CCSD(T)//ωB97X-D3(BJ) predicts that the gas-phase dissociative ionization e⁻ + ZrCl3(NSi2H6) → ZrCl2(NSi2H6) + Cl⁺ + 2 e⁻ (remark: not checked against measurements) has a thermodynamic threshold (T = 0 K) of 17.90 eV.

r2SCAN-D4//ωB97X-D3(BJ) gives the gas-phase dissociative ionization e⁻ + SiH(NMe2)2 → SiH(NMe2) + NMe2⁺ (rearranged) + 2 e⁻ (remark: not checked against measurements) a thermodynamic threshold (T = 0 K) of 8.23 eV.

CCSD(T)//ωB97X-D3(BJ) gives the gas-phase ion-pair dissociation e⁻ + TiCl4(PH3) → TiCl3(PH3)⁺ + Cl⁻ + e⁻ (remark: not checked against measurements; some of this molecule's thresholds have a large triples correction) a thermodynamic threshold (T = 0 K) of 7.22 eV.

PBE0-D3(BJ)//ωB97X-D3(BJ) predicts that the gas-phase dissociative electron attachment e⁻ + MgCp(vinyl) → Mg(vinyl) + Cp⁻ (remark: not checked against measurements) has a thermodynamic threshold (T = 0 K) of 1.76 eV.

PBE0-D3(BJ)//ωB97X-D3(BJ) gives the gas-phase dissociative ionization e⁻ + Co(CO)2(NO)(NCMe) → Co(CO)2(NCMe)⁺ (rearranged) + NO + 2 e⁻ (NCMe: acetonitrile) (remark: not checked against measurements) a thermodynamic threshold (T = 0 K) of 7.60 eV.

ωB97M-V//ωB97X-D3(BJ) predicts that the gas-phase dissociative electron attachment e⁻ + CoFCl(tmeda) → CoF(tmeda)⁻ (as loosely held pieces) + Cl (tmeda: tetramethylethylenediamine) (remark: not checked against measurements) has a thermodynamic threshold (T = 0 K) of 4.79 eV.

ωB97M-V//ωB97X-D3(BJ) gives the gas-phase dissociative electron attachment e⁻ + YCp2Br → YCpBr⁻ + Cp (remark: not checked against measurements) a thermodynamic threshold (T = 0 K) of 3.76 eV.

B2GP-PLYP-D3(BJ)//ωB97X-D3(BJ) gives the gas-phase dissociative electron attachment e⁻ + Mg(OH)(dmap) → Mg(OH)⁻ + dmap (dmap: 1-dimethylamino-2-propoxo) (remark: not checked against measurements) a thermodynamic threshold (T = 0 K) of 3.95 eV.